Simulation summary

| compound | space group | case | method | heat of solution of Be on N's site [eV] | heat of solution of Be on N's site at saturation [eV] | change of volume by one atom of Be on N's site [Å³] |
|---|---|---|---|---|---|---|
| Nb3N | Pnma | dilute Be solute | DFT-r2SCAN | 1.99 | 2.57 | 4.7 |
| WC-type NbN | - | dilute solid solution of beryllium | DFT-r2SCAN | 4.07 | 4.66 | 4.8 |